Calculated properties

We ran r²SCAN+U on the (110) surface of inverse trirutile Cr2WO6 [P42/mnm] and found that its surface energy is 1.28 J/m².

We ran r2SCAN on La4PdCu3 [Pmm2] and found that its bulk modulus is 53 GPa.

We ran r2SCAN on Co8Cu [I4/mmm] and found that its magnetic moment is 1.64 μB per atom.

We ran the study of doping limits (r²SCAN, against HSE06's band edges) on karrooite (MgTi2O5) and found that its n-type doping limit below the conduction-band bottom is 0.02 eV and its p-type doping limit above the valence-band top is 2.40 eV.

We ran r2SCAN on ScPt2In [Fm-3m] and found that its formation energy is -1.01 eV per atom.

When PrMg5 [P6/mmm] is calculated with revTPSS, the density is 2.87 g/cm³ and the states at Fermi level is 0.77 per eV per atom.

When AuO [P21/c] is calculated with r2SCAN, the shear modulus is 28 GPa and the Young's modulus is 77 GPa.

When the (101) facet of SrMgSn [Pnma] is calculated with r2SCAN, the surface energy is 0.67 J/m².

When C15 HfNi2 is calculated with PBEsol, the formation energy is -0.50 eV per atom.

When AgGa [Pmmn] is calculated with r²SCAN+rVV10, the shear modulus is 28 GPa and the Young's modulus is 77 GPa.

We ran r2SCAN on HgBeSe2 [I-42d] and found that its magnetic moment is 0.00 μB per atom.

We ran the filling of voids (a learned potential's choice of filling) on scheelite SrWO4 [I41/a] (element: Cu) and found that its Cu atoms taken up per formula unit is 2.

We ran r2SCAN on MnRh4 [I4/m] and found that its spin polarisation of the current, negative for the minority spin is 0.00 %, its lowest plasma frequency of any direction is 3.66 eV, its highest plasma frequency of any direction is 4.13 eV, its resistivity times mean free path is 9.6 10⁻¹⁶ Ω m², its resistivity times mean free path, along the best axis is 7.8 10⁻¹⁶ Ω m² and its resistivity times mean free path, along the worst axis is 10.8 10⁻¹⁶ Ω m².

When Rb2ZrAs2 [Ibam] is calculated with r2SCAN, the density is 3.68 g/cm³, the energy above competing phases is -23 meV/atom and the cohesive energy is 3.45 eV/atom.

When BaTe2F10 [C2/c] is calculated with HSE06, the calculated band gap is 6.60 eV.

When Ge2Te [Cmcm] is calculated with r²SCAN+D4, the magnetic moment is 0.00 μB per atom.